DFT results

SrZn (Pnma), (001) surface, 9.3 Å film / r²SCAN / density of states within about 0.2 eV of the Fermi level: 0.837 states/eV per atom
BaPtGe (P213), (001) surface, 6.7 Å film / GGA-PBEsol / density of states within about 0.2 eV of the Fermi level: 0.544 states/eV per atom
Hf2Ti2N3(001) surface (No. 12), 5.1 Å film / r²SCAN / density of states within about 0.2 eV of the Fermi level: 0.748 states/eV per atom
Zr6AlO (R-3) / vdW-DF3-opt1 / density of states within about 0.2 eV of the Fermi level: 0.926 states/eV per atom
ZrSn2SSe5 (No. 8) / rVV10 / density of states within about 0.2 eV of the Fermi level: 0.156 states/eV per atom
Ti3MoC3 (Cmcm), (001) surface, 6.4 Å film / BEEF-vdW / density of states within about 0.2 eV of the Fermi level: 0.402 states/eV per atom
MoVS3Se (No. 8), sheet, 2 layers / r2SCAN+D3(BJ) / density of states within about 0.2 eV of the Fermi level: 0.504 states/eV per atom
Au2Al, (001) film, about 11 Å thick, with Zn for the outermost Au / GGA-PBEsol / density of states within about 0.2 eV of the Fermi level: 0.406 states/eV per atom
Pd4AgSn(100) surface (No. 12), 12.6 Å film / HSE / density of states within about 0.2 eV of the Fermi level: 0.317 states/eV per atom
Ba2Cd(110) surface (No. 139), 8.9 Å film / r²SCAN / density of states within about 0.2 eV of the Fermi level: 1.094 states/eV per atom
Ti2VMoC4 (No. 160) / HSE12s / density of states within about 0.2 eV of the Fermi level: 0.356 states/eV per atom
La3Pd2CuAl3(10-10) surface (No. 189), 18.8 Å film / r2SCAN+SOC / density of states within about 0.2 eV of the Fermi level: 0.625 states/eV per atom